First-principles data

non-polar orthorhombic (Pbcn) Hf0.75Zr0.25O2 with uncompensated vacancies on 1.56% of the O sites, 0 GPa, Hf₂₄Zr₈O₆₃ quasirandom supercell, single configuration
functional: HSE06 on r2SCAN+rVV10 geometries
remark: not checked against measurements
relative energy with respect to the ferroelectric Pca2_1 phase: 31.1 meV per formula unit